* Cu3VSe2Te2 (Cmm2), P1 order: HSE06 theoretical band gap 1.37 eV
* HfSn3O8 (P2): PBE0@PBE theoretical band gap 4.80 eV
* Ba3CdO4 (Amm2): HSE06 theoretical band gap 1.56 eV
* CsRb2Ag3As2 (R-3m), -4.5% biaxial strain parallel to (0001): r2SCAN theoretical band gap 1.27 eV
* PbMn2Cl6 (P-31m): RS-DDH (remark: doubtful: the step to a band edge, which was taken from another method's bands, may not hold here) theoretical band gap 4.81 eV
* ordered ZrI2Br0.5Cl0.5 (Pm), at 6 GPa: LDA theoretical band gap 0.00 eV
* InSnBi (I4mm): LDA theoretical band gap 0.00 eV
* TiSnPt2S8 (C2/m): HSE06 theoretical band gap 1.20 eV
* Pb3Mg3S2Se4 (Cm): HSE06 theoretical band gap 1.82 eV
* HfPtO4 (Cmmm), started as Cmmm: vdW-DF-cx theoretical band gap 0.43 eV
* CaVO2H (P4/mmm): HSE06 theoretical band gap 2.09 eV
* Sc3In5 (Cmmm): BEEF-vdW theoretical band gap 0.00 eV
* Co2Cu3Pt3 (Pm): LDA theoretical band gap 0.00 eV
* CuCdGe2As4 (I-4), +1.2% biaxial strain parallel to (001): WC theoretical band gap 0.00 eV
* NbMoSe4 (Amm2): HSE06+D3(BJ) theoretical band gap 0.00 eV
* NbV4Rh5 (P4/mmm), ε_[100] = +1.2%, uniaxial: PBEsol theoretical band gap 0.00 eV